NdOs2Si2 (I4/mmm) by r²SCAN => reflectance at 450 nm 37 %, reflectance at 550 nm 38 %, reflectance at 633 nm 40 %, reflectance at 650 nm 41 %
Ca₂IrCuN (P4/mmm) by r²SCAN => reflectance at 450 nm 55 %, reflectance at 550 nm 51 %, reflectance at 633 nm 54 %, reflectance at 650 nm 55 %